Formula, Space group, Functional, Compression modulus [GPa]
MnCo3Ga4, P4/mmm, r²SCAN, 146